Calculated properties

With r2SCAN meta-GGA, we obtain for an In atom (bonded to 6 O; 3.47 Å from the defect) at an O vacancy holding two H (charge 0; as two H on metals; the missing O was bonded to 3 In; nearest metals In at 2.0 Å, In at 2.3 Å, In at 2.5 Å, Zn at 2.9 Å and In at 3.4 Å) in amorphous In-Zn oxide (In:Zn = 5:1) (remark: not checked against measurements; a learned potential made the glass; with the core hole its sign may differ) an initial-state In 1s binding-energy shift (relative to its element's mean in the defect-free film) of -0.15 eV and an initial-state In 1s binding-energy shift (relative to the same atom without the defect) of -0.30 eV.

Calculations on an In atom (bonded to 5 O; 3.17 Å from the defect) at interstitial H (charge -1; as a hydroxyl; nearest metals Zn at 2.5 Å, In at 2.5 Å, Zn at 2.5 Å, In at 2.9 Å and Zn at 3.1 Å) in amorphous In-Zn mixed oxide with a molar In-to-Zn ratio of 2:1 with r2SCAN meta-GGA (remark: not checked against measurements; a learned potential made the glass; it may ionize in a larger cell; metals trap two of the electrons, and in HSE06 such forms are almost never as stable as charge +1; without the cell's charged background, about 0.2 eV higher per unit of positive charge; with the core hole its sign may differ) yield an initial-state In 1s binding-energy shift (relative to its element's mean in the defect-free film) of 0.16 eV and an initial-state In 1s binding-energy shift (relative to the same atom without the defect) of 0.04 eV.

Calculations on an In atom (bonded to 5 O; 2.98 Å from the defect) at an O vacancy holding two H (charge 0; as two H on metals; the missing O was bonded to 2 In and 1 Ga; nearest metals In at 1.8 Å, In at 2.1 Å, Ga at 2.9 Å, In at 3.2 Å and In at 3.5 Å) in amorphous multicomponent oxide with In, Ga and Zn cations in a mole ratio of 10:1:1 with r2SCAN meta-GGA (remark: not checked against measurements; a learned potential made the glass; with the core hole its sign may differ) yield an initial-state In 1s binding-energy shift (relative to its element's mean in the defect-free film) of 0.04 eV and an initial-state In 1s binding-energy shift (relative to the same atom without the defect) of -0.01 eV.

Calculations on an In atom (bonded to 5 O and 1 H; to 6 O without the defect; 2.03 Å from the defect) at an O vacancy holding one H (charge -1; as H on metal; the missing O was bonded to 2 In and 2 Ga; nearest metals In at 1.9 Å, Ga at 2.1 Å, In at 2.2 Å, Ga at 2.3 Å and Ga at 3.4 Å) in amorphous In-Ga mixed oxide with a molar In-to-Ga ratio of 2:1 with r2SCAN meta-GGA (remark: not checked against measurements; a learned potential made the glass; it may ionize in a larger cell; metals trap two of the electrons, and in HSE06 such forms are almost never as stable as charge +1; includes a lasting rearrangement of the glass; without the cell's charged background, about 0.2 eV higher per unit of positive charge; with the core hole its sign may differ) yield an initial-state In 1s binding-energy shift (relative to its element's mean in the defect-free film) of 0.28 eV and an initial-state In 1s binding-energy shift (relative to the same atom without the defect) of 0.44 eV.